Computed values

Task: estimate the rev-vdW-DF2 on r2SCAN+rVV10 geometries result for one triplet O2 molecule in organosilicate glass (SiCOH) in porous form (methyl:Si = 2:3, cell formula Si$_{27}$C$_{18}$O$_{45}$H$_{54}$) (at one cell's lowest site, centred 2.6 Å from the nearest atom of the undisturbed glass, closest contact O to H 2.58 Å) (remark: not checked against measurements; the glass is a bond-switching model; the search can miss sites where the gas takes an electron or reacts).
Answer: solution energy (from the free gas, negative if bound) -0.16 eV